## Mg on Al's site in a stack of amorphous Al2O3 between Mo(110) electrodes, 2.9 Å from the electrode surface plane at interface 1, coordinated by 4 O, 8.9×10¹³ cm⁻²
DFT (PBEsol) results
remark: one site in one model; includes another atom's leaving its site; includes a wider rearrangement of the stack; another form of the defect shifts it differently; only its sign was checked against measurements
shift of the electron barrier (positive if the effective work function rises): -0.15 eV

## O on N's site in a stack of amorphous HfO2 and amorphous SiO2 between TiN(001) electrodes with 1.7 more O per nm², in the electrode's outer plane at interface 1 (with the amorphous HfO2), at a site bonded to 5 Ti, 8.6×10¹³ per cm²
LAK results
remark: one site in one model; only its sign was checked against measurements
shift of the electron barrier (positive if the effective work function rises): -0.04 eV

## N vacancy in a sandwich of amorphous HfO2 between TiN(001) electrodes, in the electrode, 4.2 Å from interface 1, coordinated by 6 Ti, 8.6×10¹³ cm⁻²
DFT (r2SCAN) results
remark: one site in one model; only its sign was checked against measurements
shift of the electron barrier (positive if the effective work function rises): 0.01 eV

## interstitial hydrogen in an amorphous Al2O3 stack between TiN(001) electrodes, enriched by 5.2 O per nm², at interface 1, 2.5 Å away from the last atomic plane of the electrode, 8.6×10¹³ cm⁻²
DFT (r2SCAN) results
remark: one site in one model; only its sign was checked against measurements
shift of the electron barrier (positive if the effective work function rises): -0.35 eV

## N_O in the Ti3AlC(001)/m-HfO2(001)/Ti3AlC(001) stack, 1.7 Å from the terminating plane of the electrode at interface 1, local bonding 2 Hf + 1 Ti, density per area 7.5×10¹³ cm⁻²
DFT (PBEsol) results
remark: one site in one model; the defect moves or rebonds away from this site; the oxide holds a little charge at the Fermi level; only its sign was checked against measurements
shift of the electron barrier (positive if the effective work function rises): 0.10 eV

## V_O in an W(110)/m-HfO2(010)/W(110) stack, in m-HfO2, 4.2 Å from the outermost atomic plane of the electrode at interface 1, coordinated by 3 Hf, 9.4×10¹³ cm⁻²
DFT (r2SCAN) results
remark: one site in one model; only its sign was checked against measurements
shift of the electron barrier (positive if the effective work function rises): -0.06 eV

## Ti-for-Zr substitution in a monoclinic ZrO2(010) stack with TiN(001) electrodes on both sides, 2.0 Å from the terminating plane of the electrode at interface 1, local bonding 1 N + 6 O, density per area 9.2×10¹³ cm⁻²
hybrid DFT (HSE06) results
remark: one site in one model; only its sign was checked against measurements
shift of the electron barrier (positive if the effective work function rises): 0.33 eV

## fluorine incorporated in place of oxygen in an orthorhombic Hf0.5Zr0.5O2 thin-film stack contacted on both sides by TiN(111), 1.1 Å from the terminating plane of the electrode at interface 1, local bonding 3 Ti + 1 Zr, density per area 6.3×10¹³ cm⁻²
DFT (r2SCAN) results
remark: one site in one model; includes another atom's leaving its site; the oxide holds a little charge at the Fermi level; only its sign was checked against measurements
shift of the electron barrier (positive if the effective work function rises): 0.00 eV

## N_O in the TaN(001)/a-Al2O3/TaN(001) stack, 2.1 Å from the terminating plane of the electrode at interface 1, local bonding 2 Al + 1 Ta, density per area 8.0×10¹³ cm⁻²
LAK results
remark: one site in one model; only its sign was checked against measurements
shift of the electron barrier (positive if the effective work function rises): 0.29 eV

## one Al atom replacing Ru in the Ru(0001)/a-SiO2/Ru(0001) structure with 1.1 added O per nm², outermost electrode layer at interface 1, site coordinated by 1 O + 9 Ru, 10.5×10¹³ cm⁻²
DFT (PBEsol) results
remark: one site in one model; only its sign was checked against measurements
shift of the electron barrier (positive if the effective work function rises): -0.06 eV

## V_O in TaN(001)/a-HfO2/TaN(001) with 4.8×10¹⁴ cm⁻² extra O, within the amorphous HfO2 layer, d = 4.1 Å from the electrode's outermost plane, interface 1, 3 Hf neighbours, 8.0×10¹³ cm^-2
DFT (r2SCAN) results
remark: one site in one model; includes a wider rearrangement of the stack; only its sign was checked against measurements
shift of the electron barrier (positive if the effective work function rises): -0.25 eV

## one La atom replacing Mo in the Mo(110)/a-SiO2/Mo(110) structure with 1.8 added O per nm², 1.6 Å from the terminating plane of the electrode at interface 1, local bonding 6 Mo + 2 O, density per area 8.9×10¹³ cm⁻²
LAK results
remark: one site in one model; the defect moves or rebonds away from this site; includes a wider rearrangement of the stack; only its sign was checked against measurements
shift of the electron barrier (positive if the effective work function rises): -0.59 eV

## interstitial N in a stack of orthorhombic Hf0.5Zr0.5O2 between W(001) electrodes with 6.0 more O per nm², in the electrode's outer plane at interface 1, 7.5×10¹³ per cm²
LAK results
remark: one site in one model; only its sign was checked against measurements
shift of the electron barrier (positive if the effective work function rises): 0.00 eV

## La on Al's site in a stack of amorphous Al2O3 between W(110) electrodes with 6.2 more O per nm², 2.9 Å from the electrode's outer plane at interface 1, at a site bonded to 4 O, 8.8×10¹³ per cm²
hybrid DFT (HSE06) results
remark: one site in one model; includes a wider rearrangement of the stack; only its sign was checked against measurements
shift of the electron barrier (positive if the effective work function rises): 0.31 eV

## W on Si's site in a stack of amorphous SiO2 between W(110) electrodes with 1.8 more O per nm², 2.2 Å from the electrode surface plane at interface 1, coordinated by 4 O, 8.8×10¹³ cm⁻²
hybrid DFT (HSE06) results
remark: one site in one model; the defect moves or rebonds away from this site; includes another atom's leaving its site; includes a wider rearrangement of the stack; another form of the defect shifts it differently; only its sign was checked against measurements
shift of the electron barrier (positive if the effective work function rises): 0.32 eV

## F on O's site in a stack of amorphous Al2O3 between Pt(111) electrodes, 2.5 Å from the electrode's outer plane at interface 1, at a site bonded to 2 Al + 1 Pt, 9.9×10¹³ per cm²
LAK results
remark: one site in one model; run without spin; only its sign was checked against measurements
shift of the electron barrier (positive if the effective work function rises): -0.17 eV